Calculated properties

| compound | symmetry | method | result |
|---|---|---|---|
| Ho2Te5O13 | P-1 | r2SCAN+rVV10 | mean Bader charge (Ho) 2.28 e; mean Bader charge (Te) 2.41 e; mean Bader charge (O) -1.28 e |
| SbPF6 | Pm | hybrid DFT (HSE06) | calculated band gap 6.16 eV |
| Zn2RuLa6 | Amm2 | DFT (r2SCAN) | colour CIELAB (L*) 83; colour CIELAB (a*) 1; colour CIELAB (b*) 1; colour CIELAB (C*) 2 |
| CoMgSc3 | P21/m | DFT (r2SCAN) | elastic constant (C44) 34.7 GPa; elastic constant (C55) 15.2 GPa; elastic constant (C66) 14.6 GPa; elastic constant (C15) 8.5 GPa; elastic constant (C25) -7.7 GPa; elastic constant (C35) -5.1 GPa |
| ScPd9Bi2 | P4/mmm | DFT (r2SCAN) | permittivity at 633 nm (ε1) -0.98; permittivity at 633 nm (ε2) 34 |
| Y8GeSe3S4 | R-3m | DFT (r2SCAN) | interband ε2 (3 eV) 4.5; interband ε2 (5 eV) 5.2 |
| GaBa2GeAs | P21/m | r2SCAN+rVV10 | energy of formation -0.87 eV per atom |
| C15H18N2O4S | P-1 | r2SCAN+rVV10 | field gradient Vzz (S) 18.0 ×10²¹ V/m²; field gradient's asymmetry (S) 0.85; quadrupole coupling size (S) 30.2 MHz; highest NQR line (S) 16.8 MHz |
| BiInBa2P | P21/m | r2SCAN+rVV10 | electrons per atom (filled shells, Ba 5p) 6.0; band centre from the Fermi level (filled shells, Ba 5p) -13.96 eV; electrons per atom (filled shells, In 5s) 1.3; band centre from the Fermi level (filled shells, In 5s) -6.02 eV; electrons per atom (filled shells, In 5p) 2.3; electrons per atom (filled shells, Bi 6s) 1.7 |
| AgCs2AsI6 | Fm-3m | r2SCAN+rVV10 | electrons per atom (filled shells, Cs 5p) 6.0; band centre from the valence band top (filled shells, Cs 5p) -7.91 eV; electrons per atom (filled shells, Ag 4d) 9.8; band centre from the valence band top (filled shells, Ag 4d) -3.67 eV; electrons per atom (filled shells, As 4s) 2.0; band centre from the valence band top (filled shells, As 4s) -10.59 eV |
| Pd5Zr4Ca | P4/mmm | DFT (r2SCAN) | states at the Fermi level 0.77 per eV per atom |
| Rh6YSi4 | P-6m2 | DFT (r2SCAN) | shear modulus 98.4 GPa; Young's modulus 257 GPa; Poisson ratio 0.31; density 8.60 g/cm³; hydrostatic bulk modulus 220 GPa; universal anisotropy index 0.19 |
| PtSr3KO6 | R-3c | DFT (r2SCAN) | energy of formation -2.15 eV per atom |
| Pd2TeO6 | P42/mnm | DFT (r2SCAN) | electrons per atom (filled shells, O 2p) 4.9; band centre from the Fermi level (filled shells, O 2p) -4.76 eV |
| Ga6CuNi | Cmmm | DFT (r2SCAN) | interband ε2 (3 eV) 15; interband ε2 (5 eV) 6.2 |
| Ca2LuBiO6 | P21/c | DFT (r2SCAN) | electron mass (along b) 0.61 m_e; electron mass (at 12° from the normal to the ab plane) 0.70 m_e; electron mass (at 12° from a) 0.95 m_e |
| ScBa2O3Br | P4/nmm | DFT (r2SCAN) | mean Bader basin volume (Ba) 24.0 Å³; mean Bader basin volume (Sc) 9.0 Å³; mean Bader basin volume (O) 15.3 Å³; mean Bader basin volume (Br) 35.0 Å³ |
| AuRh2La4 | I-42d | DFT (r2SCAN) | electrons per atom (filled shells, Au 5d) 9.5; band centre from the Fermi level (filled shells, Au 5d) -5.29 eV |
| AlIrTa | I4mm | DFT (r2SCAN) | states at Fermi level with spin-orbit coupling 0.56 per eV per atom; cohesive energy with spin-orbit coupling 6.51 eV/atom |
| CoPdPt3 | C2/m | DFT (r2SCAN) | nearest neighbours (Pt–Pt) 2.66 Å; nearest neighbours (Co–Pt) 2.68 Å; nearest neighbours (Co–Pd) 2.70 Å; nearest neighbours (Pd–Pt) 2.70 Å |
| TiIrGa2 | Cmcm | DFT (r2SCAN) | unscreened plasma energy of free electrons 3.99 eV; least unscreened plasma energy over polarisations 2.92 eV; lowest plasmon 18.78 eV; plasmonic quality −ε1/ε2 at 633 nm 0.05; sunlight absorbed by an opaque piece 42 %; daylight through a 10 nm film 25 % |
| SnPr3 | Pm-3m | DFT (r2SCAN) | mean Bader charge (Pr) 0.62 e; mean Bader charge (Sn) -1.85 e |
| ZrCu3 | Fm-3m | DFT (r2SCAN) | colour CIELAB (L*) 69; colour CIELAB (a*) 12; colour CIELAB (b*) -10; colour CIELAB (C*) 16 |
| FeSnF6·6H2O | R-3 | r2SCAN+U+rVV10 | site moments (Fe) 3.52 μB |